DFT results

| Compound | Functional | Remark | Reaction enthalpy at 298 K [kJ/mol] |
|---|---|---|---|
| gas-phase reaction Hf(CH3)2Cp2 → Hf(cyclo[CCHCHCHCH])(CH3)Cp + CH4 | optB88-vdW//PBE0-D3(BJ) | not checked against measurements | 211.7 |